DFT results

formula, symmetry, method, remark, magnetic moment per atom [μB per atom]
monoclinic Ca8Mg8SiO4(AsO4)7F8, "C2, No. 5", r²SCANh, the magnetic order is undecided, 0.02